Calculated properties

Crystal	Symmetry	Functional	Remark	Result
trigonal B6PAs3Sb2	P3m1, No. 156	GAM	-	m_h* (harmonic average over directions) 0.328 m_e
orthorhombic LaInSe2 (lanthanum indium selenide)	Pmn21, No. 31	PBEsol	-	m_h* (harmonic average over directions) 0.267 m_e; G_H 31.53 GPa; isotropic Young's modulus in the Voigt–Reuss–Hill (VRH) scheme 80.19 GPa; Poisson's ratio (Voigt–Reuss–Hill average) 0.272; longitudinal sound velocity v_l (polycrystalline) 3.900 km s⁻¹
rhombohedral NaLaScNbO6	R3, No. 146	EV93	-	m_h* (harmonic average over directions) 2.287 m_e
orthorhombic K3VS2Se2	Cmm2, No. 35	HSE06	doubtful	m_h* (harmonic average over directions) 7.486 m_e